Relaxed structures from a DFT study of Cd on Al's site at the Sb core of the 30° Shockley partial in AlSb (F-43m)

They can include metastable forms and reference structures, such as a clean host or a free molecule. Learned potentials proposed many of the starting structures, and made any amorphous part.

The defect in the dipole's cell (Al287CdSb288), relaxed in r2SCAN:
576
Lattice="23.3494 -21.4254 1.0394 22.1577 21.4254 -0.9375 0 0 17.4789" pbc="T T T"
Sb 13.609 10.253 -0.406
Al 16.151 11.131 -0.267
Al 31.294 11.139 -0.324
Sb 18.723 6.677 -0.219
Sb 26.307 6.668 -0.18
Al 21.251 7.557 -0.18
Al 28.823 7.553 -0.236
Sb 21.225 10.235 -0.194
Sb 28.789 10.224 -0.239
Al 23.75 11.12 -0.186
Sb 16.182 13.815 -0.237
Al 18.72 14.698 -0.159
Al 26.27 14.686 -0.176
Al 26.382 3.996 -0.119
Sb 23.752 13.796 -0.146
Sb 18.791 17.376 -0.063
Sb 26.296 17.362 -0.088
Al 24 0.432 0.036
Al 21.329 18.283 -0.036
Al 16.552 0.434 0.061
Sb 14.137 -0.546 0.195
Al 14.163 -3.184 0.336
Al 29.271 -3.116 0.252
Sb 31.911 -7.556 0.418
Sb 34.464 -3.908 0.415
Al 11.686 -6.863 0.513
Al 34.444 -6.612 0.521
Sb 11.719 -4.239 0.53
Sb 9.136 -7.634 0.649
Al 6.642 -3.151 0.781
Al 37.023 -3.067 0.909
Sb 6.655 -0.461 0.973
Al 4.221 0.489 1.068
Sb 44.898 -0.461 1.171
Al 42.399 0.447 1.237
Sb 4.604 3.145 1.322
Sb 37.195 -0.407 1.375
Al 7.18 4.009 1.387
Sb 7.237 6.692 1.494
Al 37.579 4.08 1.618
Sb 37.622 6.741 1.662
Al 9.786 7.561 1.696
Sb 12.429 3.053 1.789
Sb 35.073 3.256 1.813
Al 32.586 7.618 1.809
Sb 32.568 10.276 1.837
Al 12.342 11.174 1.755
Al 14.953 3.989 1.93
Sb 14.903 6.673 1.855
Sb 30.093 6.678 1.941
Sb 17.425 10.242 1.93
Sb 10.416 -0.684 2.05
Al 30.158 4.003 2.006
Sb 22.522 6.67 2.013
Al 17.438 7.561 1.951
Al 25.043 7.554 2.006
Sb 25.01 10.228 1.995
Al 19.958 11.126 1.988
Al 27.529 11.112 1.954
Sb 19.975 13.805 2.029
Sb 27.52 13.783 1.991
Al 22.503 14.696 2.049
Sb 32.743 -0.452 2.119
Sb 20.069 3.112 2.057
Sb 27.652 3.107 2.069
Al 22.59 3.996 2.076
Sb 22.556 17.373 2.145
Al 25.08 18.281 2.122
Sb 25.305 -0.458 2.216
Al 20.25 0.443 2.247
Al 27.814 0.436 2.179
Sb 17.752 -0.452 2.294
Al 12.82 0.42 2.251
Sb 20.401 -18.298 2.397
Al 22.921 -17.39 2.357
Sb 22.995 -14.714 2.443
Al 22.993 -6.688 2.448
Sb 22.931 -4.015 2.373
Al 17.881 -3.125 2.409
Al 25.452 -3.129 2.378
Al 17.975 -13.806 2.508
Al 25.524 -13.823 2.45
Sb 17.98 -11.137 2.536
Sb 25.549 -11.146 2.482
Al 28.082 -10.26 2.528
Al 20.497 -10.249 2.485
Sb 20.473 -7.576 2.466
Sb 28.074 -7.581 2.498
Sb 15.393 -4.065 2.523
Sb 30.565 -4.009 2.478
Al 33.091 -3.076 2.532
Al 15.431 -6.728 2.566
Al 30.606 -6.686 2.578
Al 10.404 -3.292 2.645
Al 35.055 0.718 2.625
Sb 33.162 -11.168 2.687
Al 12.937 -10.292 2.683
Sb 12.924 -7.633 2.72
Sb 35.715 -7.553 2.737
Al 7.873 -6.758 2.848
Sb 7.885 -4.097 2.914
Al 38.263 -6.701 2.977
Al 8.149 0.449 3.026
Sb 38.324 -4.02 3.071
Al 40.885 -3.144 3.168
Sb 3.058 -0.462 3.258
Al 0.574 0.46 3.313
Sb 41.151 -0.474 3.404
Al 38.653 0.4 3.512
Sb 8.495 3.081 3.56
Sb 38.802 3.1 3.755
Al 11.082 3.901 3.912
Sb 11.071 6.611 3.902
Al 36.368 7.608 3.868
Al 33.87 4.178 4.008
Sb 33.83 6.816 4.001
Al 13.605 7.548 4.017
Sb 13.609 10.246 3.964
Al 31.31 11.138 4.042
Al 28.832 7.567 4.13
Sb 28.797 10.238 4.129
Al 16.147 11.133 4.103
Sb 16.171 13.819 4.137
Sb 16.248 3.106 4.161
Sb 31.426 3.106 4.178
Al 18.782 3.993 4.224
Al 26.384 3.998 4.247
Sb 18.718 6.671 4.152
Sb 26.318 6.672 4.187
Al 21.248 7.557 4.19
Sb 21.227 10.235 4.175
Al 23.753 11.124 4.183
Sb 23.765 13.802 4.222
Al 18.71 14.697 4.216
Al 26.288 14.696 4.192
Al 31.523 0.411 4.329
Sb 23.873 3.108 4.27
Sb 18.77 17.375 4.32
Sb 26.341 17.376 4.275
Al 21.305 18.28 4.341
Sb 21.551 -0.456 4.417
Sb 29.023 -0.459 4.408
Al 16.405 0.439 4.435
Al 24.049 0.438 4.395
Sb 24.161 -18.288 4.54
Al 19.145 -17.4 4.597
Al 26.7 -17.383 4.552
Sb 26.78 -14.707 4.642
Al 21.734 -13.823 4.635
Sb 24.261 -7.58 4.641
Sb 19.158 -4.023 4.587
Sb 26.732 -4.022 4.586
Al 21.666 -3.127 4.552
Al 29.257 -3.121 4.628
Sb 13.876 -0.478 4.562
Sb 19.217 -14.722 4.677
Al 29.322 -13.823 4.706
Sb 21.753 -11.146 4.667
Sb 29.359 -11.139 4.727
Al 16.727 -10.267 4.738
Al 24.278 -10.256 4.663
Sb 16.709 -7.603 4.732
Al 19.215 -6.694 4.656
Al 26.79 -6.696 4.668
Al 14.104 -3.147 4.68
Sb 14.217 -11.164 4.836
Al 31.899 -10.245 4.846
Sb 31.915 -7.551 4.788
Sb 34.483 -3.905 4.779
Al 11.632 -6.702 4.889
Al 34.45 -6.611 4.887
Sb 11.596 -4.012 4.912
Sb 9.132 -7.62 5.018
Al 6.711 -3.157 5.144
Al 35.113 0.717 5.24
Al 37.064 -3.1 5.259
Sb 6.96 -0.474 5.264
Al 4.438 0.456 5.388
Sb 44.812 -0.463 5.574
Al 42.317 0.45 5.648
Sb 37.429 -0.474 5.723
Sb 4.637 3.13 5.679
Al 7.198 4.003 5.741
Sb 7.248 6.687 5.849
Al 37.604 4.081 5.958
Sb 37.631 6.741 6.033
Sb 35.116 3.232 6.138
Al 9.797 7.546 6.052
Al 12.342 11.173 6.123
Sb 12.394 3.045 6.197
Sb 14.894 6.66 6.232
Al 32.581 7.629 6.213
Sb 32.568 10.286 6.22
Al 14.942 3.973 6.316
Al 30.149 4.009 6.343
Sb 30.089 6.684 6.31
Al 17.433 7.553 6.322
Sb 17.424 10.236 6.297
Al 27.53 11.111 6.325
Sb 20.081 3.114 6.426
Sb 27.645 3.109 6.439
Al 22.6 3.997 6.445
Sb 22.527 6.671 6.38
Al 25.047 7.555 6.371
Sb 25.011 10.228 6.364
Al 19.958 11.121 6.356
Sb 19.98 13.801 6.394
Sb 27.517 13.781 6.366
Al 22.508 14.696 6.413
Sb 32.959 -0.392 6.474
Sb 22.569 17.374 6.502
Al 25.094 18.286 6.476
Sb 17.768 -0.458 6.582
Sb 25.282 -0.462 6.608
Al 20.265 0.444 6.57
Al 27.778 0.437 6.581
Al 22.906 -17.388 6.733
Sb 20.382 -18.296 6.773
Sb 22.987 -14.712 6.816
Al 25.515 -13.813 6.824
Sb 20.476 -7.579 6.844
Al 22.994 -6.692 6.823
Sb 15.386 -4.046 6.845
Sb 22.932 -4.019 6.751
Sb 30.589 -3.983 6.842
Al 17.884 -3.13 6.758
Al 25.45 -3.132 6.753
Al 12.667 0.424 6.789
Al 17.983 -13.81 6.878
Sb 17.986 -11.144 6.914
Sb 25.548 -11.136 6.852
Al 20.5 -10.251 6.86
Al 28.082 -10.249 6.9
Sb 28.082 -7.569 6.867
Al 15.433 -6.717 6.91
Al 30.616 -6.665 6.945
Al 33.121 -3.041 6.888
Sb 33.166 -11.179 7.049
Al 12.939 -10.294 7.02
Sb 12.929 -7.635 7.018
Sb 35.71 -7.553 7.109
Al 7.872 -6.765 7.227
Al 10.38 -3.28 7.209
Sb 7.866 -4.105 7.321
Al 38.256 -6.698 7.358
Sb 38.304 -4.015 7.469
Sb 3.123 -0.453 7.544
Al 40.863 -3.135 7.552
Al 0.626 0.46 7.625
Al 8.004 0.485 7.571
Sb 10.373 -0.661 7.815
Sb 41.052 -0.458 7.829
Al 38.547 0.474 7.973
Sb 8.464 3.116 7.952
Sb 38.784 3.148 8.141
Al 36.364 7.617 8.235
Al 11.064 3.925 8.313
Sb 11.063 6.629 8.277
Sb 13.61 10.251 8.332
Al 33.868 4.057 8.352
Sb 33.855 6.728 8.36
Al 13.603 7.554 8.39
Al 31.296 11.143 8.415
Sb 16.275 3.112 8.532
Sb 31.391 3.135 8.537
Sb 18.728 6.683 8.521
Al 28.825 7.557 8.503
Sb 21.229 10.239 8.545
Sb 28.792 10.228 8.5
Al 16.152 11.129 8.471
Sb 16.182 13.813 8.502
Al 31.608 0.473 8.618
Sb 23.872 3.107 8.644
Al 18.798 4.008 8.592
Al 26.385 3.998 8.62
Sb 26.31 6.671 8.559
Al 21.256 7.562 8.559
Al 23.754 11.124 8.553
Sb 23.757 13.8 8.593
Al 18.72 14.697 8.58
Al 26.276 14.691 8.563
Sb 26.303 17.367 8.649
Sb 29.101 -0.448 8.747
Sb 18.791 17.375 8.676
Al 21.33 18.282 8.703
Sb 14.125 -0.491 8.839
Sb 21.505 -0.454 8.786
Al 24.011 0.435 8.773
Al 16.58 0.453 8.774
Sb 24.174 -18.289 8.898
Al 26.712 -17.387 8.907
Al 21.651 -3.125 8.92
Al 19.144 -17.394 8.978
Sb 26.785 -14.71 9
Al 21.734 -13.82 9.01
Sb 21.758 -11.144 9.041
Al 24.282 -10.253 9.037
Sb 24.269 -7.577 9.014
Al 19.201 -6.691 9.025
Al 26.797 -6.689 9.038
Sb 19.14 -4.018 8.955
Sb 26.744 -4.014 8.955
Al 14.151 -3.171 9.042
Al 29.272 -3.115 8.992
Sb 19.216 -14.718 9.054
Al 29.328 -13.832 9.068
Sb 29.36 -11.146 9.092
Al 16.713 -10.263 9.103
Sb 16.69 -7.595 9.092
Sb 14.194 -11.14 9.208
Al 31.897 -10.245 9.204
Sb 31.909 -7.551 9.154
Sb 34.463 -3.907 9.154
Al 11.691 -6.862 9.251
Al 34.443 -6.611 9.258
Sb 11.716 -4.233 9.266
Sb 9.14 -7.629 9.388
Al 6.651 -3.147 9.522
Al 37.022 -3.066 9.648
Sb 6.706 -0.454 9.692
Al 4.256 0.487 9.795
Sb 44.898 -0.462 9.913
Al 42.399 0.447 9.978
Sb 37.193 -0.407 10.115
Sb 4.61 3.146 10.058
Al 7.181 4.014 10.134
Sb 7.238 6.697 10.228
Al 37.578 4.08 10.359
Sb 37.622 6.741 10.403
Al 9.785 7.576 10.417
Sb 12.437 3.075 10.548
Al 32.587 7.621 10.549
Al 12.344 11.179 10.491
Sb 35.073 3.257 10.553
Sb 14.909 6.683 10.598
Sb 32.57 10.28 10.576
Sb 10.456 -0.661 10.742
Al 14.966 4.001 10.683
Al 30.159 4.004 10.746
Sb 30.094 6.68 10.68
Al 17.444 7.567 10.693
Al 25.047 7.558 10.745
Sb 17.429 10.247 10.669
Sb 25.014 10.232 10.734
Al 19.961 11.129 10.728
Al 27.532 11.117 10.693
Sb 27.525 13.789 10.73
Sb 20.077 3.116 10.801
Sb 27.653 3.109 10.809
Al 22.597 4 10.817
Sb 22.526 6.674 10.752
Sb 19.978 13.808 10.768
Al 22.506 14.698 10.788
Sb 32.742 -0.452 10.86
Al 27.814 0.437 10.921
Sb 22.562 17.376 10.883
Al 25.087 18.283 10.861
Sb 17.763 -0.451 11.007
Sb 25.304 -0.457 10.958
Al 12.858 0.442 10.964
Al 20.257 0.446 10.967
Sb 20.401 -18.299 11.138
Al 22.921 -17.39 11.098
Sb 22.932 -4.014 11.115
Al 17.881 -3.124 11.139
Al 25.452 -3.128 11.119
Sb 22.995 -14.714 11.184
Al 25.524 -13.823 11.192
Sb 25.55 -11.145 11.223
Al 20.497 -10.248 11.227
Sb 20.474 -7.575 11.208
Sb 28.074 -7.581 11.238
Al 22.994 -6.687 11.189
Sb 15.388 -4.052 11.233
Sb 30.565 -4.008 11.218
Al 17.975 -13.806 11.25
Sb 17.981 -11.137 11.279
Al 28.082 -10.259 11.268
Al 15.43 -6.718 11.286
Al 30.606 -6.685 11.318
Al 33.091 -3.076 11.271
Sb 33.161 -11.157 11.413
Al 12.936 -10.282 11.424
Al 10.412 -3.272 11.383
Al 35.054 0.719 11.366
Sb 12.923 -7.62 11.464
Sb 35.715 -7.549 11.475
Al 7.879 -6.751 11.588
Al 38.264 -6.699 11.715
Sb 7.894 -4.088 11.654
Sb 38.324 -4.019 11.809
Al 8.182 0.465 11.758
Al 40.886 -3.144 11.907
Sb 3.081 -0.46 11.986
Al 0.59 0.459 12.046
Sb 41.15 -0.474 12.143
Al 38.652 0.4 12.252
Sb 8.508 3.098 12.298
Sb 38.803 3.101 12.495
Sb 11.065 6.663 12.62
Al 36.367 7.613 12.607
Al 11.083 3.97 12.655
Al 33.869 4.18 12.748
Sb 33.83 6.818 12.741
Sb 13.612 10.261 12.702
Al 13.609 7.565 12.757
Al 16.151 11.141 12.842
Al 31.312 11.145 12.781
Sb 16.252 3.11 12.908
Sb 31.426 3.107 12.918
Sb 18.723 6.678 12.893
Sb 26.318 6.673 12.927
Al 21.252 7.56 12.929
Al 28.832 7.57 12.869
Sb 21.23 10.238 12.914
Sb 28.799 10.241 12.868
Al 23.755 11.126 12.922
Sb 16.174 13.826 12.876
Al 26.289 14.698 12.932
Sb 23.873 3.109 13.012
Al 18.78 3.999 12.966
Al 26.384 3.998 12.987
Sb 23.767 13.805 12.961
Al 18.714 14.701 12.955
Sb 26.345 17.379 13.015
Al 16.421 0.435 13.145
Al 24.038 0.438 13.134
Al 31.521 0.411 13.07
Sb 18.773 17.379 13.058
Al 21.309 18.281 13.079
Sb 13.938 -0.481 13.213
Sb 21.536 -0.452 13.155
Sb 29.021 -0.459 13.15
Sb 24.166 -18.289 13.278
Al 19.146 -17.399 13.337
Al 26.705 -17.385 13.292
Sb 19.15 -4.017 13.326
Sb 26.732 -4.022 13.327
Al 21.659 -3.124 13.29
Sb 19.217 -14.721 13.418
Sb 26.784 -14.708 13.38
Al 21.735 -13.822 13.376
Al 29.326 -13.824 13.447
Sb 21.754 -11.145 13.409
Al 24.278 -10.255 13.404
Sb 24.261 -7.579 13.383
Al 19.21 -6.688 13.394
Al 26.79 -6.696 13.409
Al 14.111 -3.124 13.393
Al 29.256 -3.122 13.369
Sb 29.361 -11.14 13.466
Al 16.723 -10.255 13.475
Sb 16.7 -7.587 13.464
Sb 31.916 -7.551 13.526
Sb 34.483 -3.905 13.519
Sb 14.216 -11.158 13.575
Al 31.901 -10.246 13.582
Al 11.629 -6.667 13.631
Al 34.451 -6.611 13.626
Sb 11.594 -3.969 13.667
Sb 9.136 -7.613 13.758
Al 6.716 -3.154 13.886
Al 37.064 -3.099 13.998
Sb 6.981 -0.471 13.998
Al 35.113 0.718 13.98
Al 4.455 0.454 14.123
Sb 44.819 -0.461 14.305
Al 42.322 0.45 14.384
Sb 4.641 3.128 14.418
Sb 37.429 -0.474 14.462
Al 7.203 3.999 14.487
Sb 7.253 6.685 14.589
Al 37.605 4.083 14.697
Sb 37.631 6.743 14.771
Al 9.799 7.556 14.793
Sb 12.372 3.156 14.885
Sb 35.116 3.234 14.877
Al 12.343 11.177 14.864
Al 14.912 4 15.042
Sb 14.908 6.686 14.969
Sb 30.088 6.684 15.049
Al 32.58 7.631 14.952
Sb 17.43 10.25 15.036
Sb 32.567 10.288 14.959
Al 30.148 4.009 15.083
Sb 22.524 6.669 15.12
Al 17.44 7.57 15.062
Al 25.044 7.551 15.111
Sb 25.007 10.224 15.103
Al 19.963 11.129 15.096
Al 27.526 11.105 15.064
Sb 19.983 13.807 15.133
Sb 27.509 13.772 15.106
Sb 32.959 -0.392 15.213
Sb 20.074 3.112 15.168
Sb 27.644 3.109 15.179
Al 22.594 3.995 15.186
Al 22.51 14.699 15.153
Sb 22.57 17.377 15.241
Al 25.095 18.288 15.216
Sb 17.747 -0.452 15.33
Sb 25.273 -0.462 15.348
Al 20.246 0.441 15.314
Al 27.771 0.436 15.321
Sb 20.385 -18.296 15.512
Al 22.909 -17.388 15.471
Sb 22.925 -4.016 15.49
Al 17.871 -3.122 15.497
Al 25.445 -3.131 15.493
Cd 12.653 0.451 15.515
Sb 22.99 -14.712 15.554
Al 17.981 -13.803 15.616
Al 25.519 -13.814 15.563
Sb 25.551 -11.137 15.591
Al 28.085 -10.251 15.64
Al 20.498 -10.246 15.598
Sb 20.47 -7.574 15.583
Sb 28.084 -7.57 15.607
Al 15.427 -6.7 15.647
Al 22.99 -6.689 15.562
Sb 15.372 -4.031 15.58
Sb 30.59 -3.986 15.582
Al 33.122 -3.042 15.628
Sb 17.982 -11.134 15.652
Al 30.618 -6.669 15.686
Sb 33.166 -11.172 15.79
Al 12.936 -10.284 15.757
Sb 12.925 -7.624 15.754
Sb 35.711 -7.55 15.849
Al 7.861 -6.776 15.966
Al 10.353 -3.259 15.981
Al 38.257 -6.696 16.098
Sb 7.854 -4.123 16.062
Sb 38.305 -4.013 16.208
Al 40.864 -3.134 16.291
Sb 3.125 -0.452 16.277
Al 7.974 0.46 16.344
Al 0.628 0.459 16.36
Sb 10.309 -0.676 16.641
Sb 41.056 -0.456 16.565
Al 38.55 0.474 16.711
Sb 8.459 3.1 16.693
Sb 38.785 3.148 16.879
Al 11.058 3.938 17.02
Sb 11.054 6.641 17.027
Al 36.364 7.618 16.972
Al 33.868 4.058 17.091
Sb 33.854 6.729 17.098
Al 13.598 7.555 17.126
Sb 16.25 3.098 17.257
Sb 31.391 3.135 17.276
Al 18.773 3.998 17.328
Al 31.607 0.472 17.356
Sb 23.868 3.105 17.383
Sb 21.49 -0.452 17.533
Sb 29.1 -0.449 17.483
Sb 24.175 -18.289 17.638
Al 26.714 -17.388 17.645
Al 19.145 -17.393 17.715
Sb 26.788 -14.711 17.739
Al 21.735 -13.82 17.748
Sb 19.131 -4.013 17.695
Sb 26.743 -4.014 17.693
Al 21.644 -3.124 17.661
Sb 19.216 -14.716 17.79
Al 29.333 -13.835 17.808
Sb 21.758 -11.143 17.778
Sb 29.362 -11.148 17.833
Al 16.71 -10.254 17.842
Al 24.282 -10.253 17.774
Sb 16.682 -7.583 17.833
Sb 24.268 -7.577 17.751
Al 19.195 -6.687 17.766
Al 26.796 -6.69 17.777
Sb 14.193 -11.138 17.942
Al 31.9 -10.251 17.951
